DFT results

luberoite (Pt5Se4) | r²SCAN, intrinsic part, bands filled at 300 K | σSH (r2SCAN, spin ∥ spin current) 170 ħ/e S/cm | r2SCAN SHC 35 ħ/e S/cm